Computed values

formula  case  functional  remark  thermodynamic threshold energy at 0 K [eV]
dissociative electron ionisation of an isolated AlCl2(NCO) molecule giving neutral AlCl(NCO), Cl⁺ and 2 outgoing electrons  -  r2SCAN-D4//ωB97X-D3(BJ)  not checked against measurements  17.96
gas-phase dissociative electron attachment e⁻ + VO(OiPr) → VO⁻ + OiPr  -  ωB97M-V//ωB97X-D3(BJ)  not checked against measurements  2.95
gas-phase dissociative electron attachment e⁻ + HfMe(NMe2) → HfMe + NMe2⁻  -  r2SCAN-D4//ωB97X-D3(BJ)  not checked against measurements; the spin-orbit correction may lower a closed shell slightly too much  3.50
dissociative electron ionisation of an isolated SiHBr2I molecule giving neutral SiBr2I, H⁺ and 2 outgoing electrons  -  PBE0-D3(BJ)//ωB97X-D3(BJ)  not checked against measurements  17.08
gas-phase electron-impact dissociative ionization SnCl2(NH2)2 + e⁻ → NH2⁺ + SnCl2(NH2) + 2e⁻  -  ωB97M-V//ωB97X-D3(BJ)  not checked against measurements  14.16
the gas-phase ion-pair formation e⁻ + CrOF3 → CrOF2⁺ + F⁻ + e⁻  -  B2GP-PLYP-D3(BJ)//ωB97X-D3(BJ)  not checked against measurements; the double hybrid and the other functionals disagree; spin-contaminated  9.88
gas-phase electron-impact dissociative ionization Mo(CO)4(NH3) + e⁻ → NH3⁺ + Mo(CO)4 + 2e⁻  -  PBE0-D3(BJ)//ωB97X-D3(BJ)  not checked against measurements  11.29
gas-phase ion-pair dissociation e⁻ + TiClBr3 → TiBr3⁺ + Cl⁻ + e⁻  -  B2GP-PLYP-D3(BJ)//ωB97X-D3(BJ)  not checked against measurements  8.92
loss of H⁻ on electron attachment to an isolated SiH2=NH molecule to leave neutral SiH2N  parent molecule: silanimine  PBE0-D3(BJ)//ωB97X-D3(BJ)  not checked against measurements  3.92
gas-phase ion-pair formation e⁻ + n-C3F7I → n-C3F7⁺ + I⁻ + e⁻  parent molecule: heptafluoro-1-iodopropane  PBE0-D3(BJ)//ωB97X-D3(BJ)  not checked against measurements  8.31
dissociative electron ionisation of an isolated MoOF molecule giving neutral MoF, O⁺ and 2 outgoing electrons  -  ωB97M-V//ωB97X-D3(BJ)  not checked against measurements  20.11
gas-phase dissociative ionization e⁻ + InH3(NMe3) → InH3 + NMe3⁺ + 2 e⁻  -  ωB97M-V//ωB97X-D3(BJ)  not checked against measurements  8.64
F atom elimination from MoFCl2 upon gas-phase electron capture to leave the MoCl2⁻ anion  -  r2SCAN-D4//ωB97X-D3(BJ)  not checked against measurements  2.96
F atom elimination upon electron attachment to isolated SnF4(NH3) yielding SnF3(NH3)⁻ as fragments held weakly together  -  r2SCAN-D4//ωB97X-D3(BJ)  not checked against measurements  1.35
dissociative electron capture by Ir(PF3)2 in the gas phase giving Ir(PF3) + PF3⁻  -  ωB97M-V//ωB97X-D3(BJ)  not checked against measurements  1.71
gas-phase dissociative electron attachment e⁻ + MoF5(NHtBu) → MoF4(NHtBu) + F⁻  -  PBE0-D3(BJ)//ωB97X-D3(BJ)  not checked against measurements  -0.09